First-principles data

crystal, system, theory, remark, result
SF6 adsorbed on bare Cu2O(111), "coverage 0.81 per nm², intact", rev-vdW-DF2//r2SCAN+rVV10, "not checked against measurements; at best metastable, as a reacted form is lower in r2SCAN+rVV10", adsorbate binding energy Eb (more negative = stronger binding) -0.19 eV
Ni(iPr-dad)2 adsorbed on Ni/Si-terminated NiSi(111) precovered with 2.6 Si per nm², "1.54 nm² cell, iPr-dad: 1,4-diisopropyl-1,4-diazabutadiene", r2SCAN+rVV10//rev-vdW-DF2, the same calculation in rev-vdW-DF2 missed its lab check on clean surfaces, adsorption energy ΔE_ads (exothermic negative) -1.80 eV
AlCpCl2 adsorbed on Al/Cu-terminated η2-CuAl(001) (axes b < c < a), -, optB88-vdW//rev-vdW-DF2, the same calculation in rev-vdW-DF2 missed its lab check, "adsorption energy ΔE_ads (exothermic negative) -2.40 eV; formation energy referenced to solid Al and gas-phase CH4, HCl and H2 1.02 eV"
EtCpH adsorbed on Al-terminated NiAl(100), EtCpH: 1-ethylcyclopentadiene, rev-vdW-DF2, this method missed its lab check, adsorption energy ΔE_ads (exothermic negative) -2.72 eV; ΔEf [CH4(g)/H2(g) reference] 4.38 eV